{"formula": "Pnma YScO3(001) on Fm-3m Al(110)", "xc": "r²SCAN+rVV10", "remark": "this method missed its lab check", "film's static dielectric constant along the surface normal": 23.8}
{"formula": "PbZrO₃(001) (distorted by relaxation)/TiC(100)", "xc": "r²SCAN+rVV10", "remark": "it rests on a soft mode; this method missed its lab check", "film's static dielectric constant along the surface normal": 90.5}